Computed values

[LDA] HfSSe, isolated sheet: ionization potential = 5.9 eV